Calculated properties

Q: What does r²SCAN give for tetragonal MnTi<sub>2</sub>Si<sub>2</sub> (P4/mbm)?
A: The volume per atom is 14.5 Å^3/atom.